Q: What does r²SCAN give for hexagonal NH4Ga(HPO3)2 (P63)?
A: The magnetic moment per atom is 0.00 μB/atom.

Q: What does r²SCAN give for hexagonal Hf6FeIn2 (P-62m)?
A: The magnetic moment per atom is 0.00 μB/atom.

Q: What does r2SCAN+D4 give for Te2SeO7 (Pnma)?
A: The magnetic moment per atom is 0.00 μB/atom.

Task: estimate the r2SCAN+rVV10 result for monoclinic LiCdInSe3 (Cm).
Answer: magnetic moment per atom 0.00 μB/atom

Q: What does r²SCAN give for cubic TiZn7 (Fm-3m) (remark: the magnetic order is undecided)?
A: The magnetic moment per atom is 0.04 μB/atom.

Q: What does r²SCAN give for MoH (Fm-3m)?
A: The magnetic moment per atom is 0.00 μB/atom.

Q: What does r²SCAN give for tetragonal CaMgCd (P4/nmm)?
A: The magnetic moment per atom is 0.00 μB/atom.

Task: estimate the r²SCAN result for cubic CaTh3As4 (Pm-3m).
Answer: magnetic moment per atom 0.00 μB/atom

Q: What does r2SCAN+rVV10 give for RbMgCl3 (Pm-3m)?
A: The magnetic moment per atom is 0.00 μB/atom.

Task: estimate the r2SCAN+rVV10 result for PbCuSF (P4/nmm).
Answer: magnetic moment per atom 0.00 μB/atom

Q: What does r²SCAN give for monoclinic Na2(NO2)(NO3) (C2)?
A: The magnetic moment per atom is 0.00 μB/atom.

Task: estimate the r²SCAN result for Ba6AlSi5 (Amm2).
Answer: magnetic moment per atom 0.00 μB/atom

Q: What does r²SCAN give for orthorhombic MgPdPt (Imm2)?
A: The magnetic moment per atom is 0.00 μB/atom.

Task: estimate the r2SCAN+rVV10 result for tetragonal Li2B4O7 (I41cd).
Answer: magnetic moment per atom 0.00 μB/atom

Q: What does HSE give for cubic ordered Ba0.5Sr0.5O (Fd-3m)?
A: The magnetic moment per atom is 0.00 μB/atom.

Task: estimate the r2SCAN+rVV10 result for rhombohedral Rb4KBi2 (R-3m).
Answer: magnetic moment per atom 0.00 μB/atom

Q: What does r²SCAN give for Ba5Ga (P-62m)?
A: The magnetic moment per atom is 0.00 μB/atom.

Task: estimate the r2SCAN+rVV10 result for Ba3NbBi5 (P63/mcm).
Answer: magnetic moment per atom 0.00 μB/atom

Task: estimate the r²SCAN result for ScZrZn2 (Fm-3m) (remark: the magnetic order is undecided).
Answer: magnetic moment per atom 0.00 μB/atom

Task: estimate the r2SCAN+rVV10 result for orthorhombic PtSnS (Pca21).
Answer: magnetic moment per atom 0.00 μB/atom

Task: estimate the r²SCAN result for CrB-type ThRu.
Answer: magnetic moment per atom 0.00 μB/atom

Task: estimate the r2SCAN+rVV10 result for orthorhombic Sr2PtGaGe2 (Imm2).
Answer: magnetic moment per atom 0.00 μB/atom

Q: What does r2SCAN+rVV10 give for MgRuGe (I4mm)?
A: The magnetic moment per atom is 0.00 μB/atom.

Task: estimate the r²SCAN result for Ba2LuTaO6 (Fm-3m).
Answer: magnetic moment per atom 0.00 μB/atom

Task: estimate the r²SCAN result for tetragonal Na2HgGeO4 (I-4).
Answer: magnetic moment per atom 0.00 μB/atom

Task: estimate the r²SCAN result for rhombohedral Pb2YSbO6 (R3).
Answer: magnetic moment per atom 0.00 μB/atom

Q: What does r²SCAN give for hexagonal AcAlS3 (P63/mmc)?
A: The magnetic moment per atom is 0.00 μB/atom.

Task: estimate the r²SCAN result for tetragonal K2TeI4 (P4/mmm).
Answer: magnetic moment per atom 0.00 μB/atom

Q: What does r2SCAN+rVV10 give for orthorhombic ScPtGa (Pnma)?
A: The magnetic moment per atom is 0.00 μB/atom.

Q: What does r²SCAN give for monoclinic Rb2GaCl7 (P21/m)?
A: The magnetic moment per atom is 0.00 μB/atom.

Task: estimate the r²SCAN result for orthorhombic LiAuS (Fddd).
Answer: magnetic moment per atom 0.00 μB/atom

Q: What does r²SCAN give for trigonal CaMnCdP2 (P3m1)?
A: The magnetic moment per atom is 0.00 μB/atom.